## monoclinic RhRu$_3$ (#11), (001)-oriented surface
r²SCAN results
specific surface energy: 2.41 J/m2

## orthorhombic Ga$_2$PbS$_4$ (#70), (012)-oriented surface
r2SCAN+rVV10 results
specific surface energy: 0.51 J/m2

## triclinic YB$_3$O$_6$ (#2), (110)-oriented surface
r2SCAN+rVV10 results
specific surface energy: 0.64 J/m2

## cubic ordered Mg$_{0.25}$Cd$_{0.75}$Se (#215), (210)-oriented surface
r2SCAN+rVV10 results
specific surface energy: 0.61 J/m2

## tetragonal Al$_2$Fe$_4$WTi (#141), (110)-oriented surface, spin-paired calculation
r²SCAN results
specific surface energy: 3.24 J/m2

## monoclinic Mo$_8$WRb$_8$Sb$_6$TeO$_{48}$ (#5), (11$\bar{1}$)-oriented surface
r²SCAN results
specific surface energy: 0.49 J/m2

## triclinic Sb$_{18}$IF$_{53}$ (#1), (100)-oriented surface
r2SCAN+rVV10 results
specific surface energy: 0.34 J/m2

## monoclinic Fe$_2$Y$_4$O$_9$ (#14), (20$\bar{1}$)-oriented surface
r²SCAN results
specific surface energy: 1.24 J/m2

## cubic GaNi$_2$Mg (#225), (110)-oriented surface, spin-paired calculation
r²SCAN results
specific surface energy: 1.32 J/m2

## ZrNiSn (Pnma), (201) surface
r²SCAN results
remark: perhaps lowered by a distortion
specific surface energy: 1.58 J/m2

## CsVN2 (Fd-3m), (110) surface
r²SCAN results
specific surface energy: 1.22 J/m2

## orthorhombic BeGeP$_2$ (#33), (110)-oriented surface
r²SCAN results
specific surface energy: 1.00 J/m2